formula; space group; functional; remark; result
orthorhombic VCrO2S2; Cmmm, #65; MACE-MPA-0 (machine-learned potential); without LO-TO splitting; highest Γ-point phonon frequency 560 cm⁻¹
orthorhombic PtGe3S2Se2; Imm2, #44; DFT-PBE; -; heat of formation -0.1 eV atom⁻¹